## ordered Ti$_{2}$Ga$_{0.5}$Al$_{0.5}$N (No. 187), V$_\text{Ti}^{0}$ (site 1 of 2), 32-atom supercell
r2SCAN+rVV10 results
average DOS within approximately ±0.4 eV of the Fermi level: 0.402 states/eV per atom

## VTiO$_{4}$ (No. 109)
r²SCAN results
average DOS within approximately ±0.4 eV of the Fermi level: 0.262 states/eV per atom
spin polarisation near the Fermi level: 99.68 %
maximum local spin moment: 0.881 μ_B

## Ni$_{3}$PdSc$_{4}$ (No. 166)
r²SCAN results
average DOS within approximately ±0.4 eV of the Fermi level: 0.652 states/eV per atom

## AgAu$_{5}$ (No. 65), (010) slab, t$_{film}$ = 12.4 Å
HSE results
remark: doubtful: it includes the strain energy of another functional's geometry
surface energy per unit area: 0.93 J/m²

## B$_{2}$NP (No. 115)
HSE results
lattice parameter along the a axis: 2.890 Å
c-axis length: 8.151 Å

## GaMg$_{3}$ (No. 187), Mg$_\text{i}^{0}$, supercell of 48 atoms, under magnesium-rich conditions
MS0 results
remark: doubtful: it includes the strain energy of another functional's geometry
formation energy: 0.01 eV

## hexagonal cadmium selenide, Sn$_\text{Se}$, on 1 of 18 sublattice sites
r2SCAN+D3(BJ) results
total spin magnetic moment of the cell: 2 μ_B
maximum local spin moment: 0.487 μ_B

## Al$_{2}$Rh$_{3}$IrW$_{2}$ (No. 107)
r²SCAN results
average DOS within approximately ±0.4 eV of the Fermi level: 0.318 states/eV per atom
G$_{Hill}$: 160.5 GPa
polycrystalline Young's modulus (Hill): 402.4 GPa
alloy formation enthalpy from the P4/mmm parent compounds WRh$_{2}$Al and WIr$_{2}$Al: -5.093 meV atom⁻¹
Voigt-Reuss-Hill Poisson ratio ν$_{VRH}$: 0.253
polycrystalline longitudinal sound velocity: 5.951 km/s

## AlVO$_{3}$ (No. 11), (100) slab, t$_{film}$ = 4.9 Å
PBEsol+U results
remark: not the ground state
net magnetization: 0.40 μB per atom

## Sn$_{3}$Ge$_{6}$Si$_{14}$P (No. 1), dopants on mutually distant sites
vdW-DF2 results
remark: doubtful: it includes the strain energy of another functional's geometry
pairwise interaction energy ΔE$_{int}$ (positive = repulsive): 0.434 eV

## monoclinic wolframite-type copper tungstate, (010) slab, t$_{film}$ = 5.5 Å
HSE results
remark: not the ground state
ionization potential: 8.26 eV

## Pb8SSe3Te4 (R-3m), neutral H interstitial, 32-atom cell, from the pure elements
r²SCAN results
formation energy: 1.32 eV

## TaW5Mo2 (I4/mmm), neutral Mo-on-W antisite (next to 8 W), 32-atom cell, from the pure elements
GGA-PBEsol results
formation energy: 0.01 eV

## CoSi4 (P3121), As substituting for Si (site 2 of 3), 1 in 24
HSE results
average DOS within approximately ±0.4 eV of the Fermi level: 0.161 states/eV per atom

## Pd$_{2}$La$_{2}$Mg$_{3}$ (No. 12), (100) slab, t$_{film}$ = 14.4 Å
GGA-PBEsol results
average DOS within approximately ±0.2 eV of the Fermi level: 0.729 states/eV per atom

## ordered Sr$_{2}$InAu$_{3}$Sn$_{1.5}$Ge$_{2.5}$ (No. 42)
PET-OMAD-S (machine-learned potential) results
bulk modulus B: 68 GPa